| formula | space group | system | functional | remark | magnetization M [μ_B/atom] |
|---|---|---|---|---|---|
| (001)-oriented MnFe$_{6}$ surface | C2/m, No. 12 | 11.3 Å slab | PBE | doubtful | 1.33 |
| (110)-oriented Fe$_{2}$PtNi surface | Pmmm, No. 47 | 8.5 Å slab | PBE | - | 1.69 |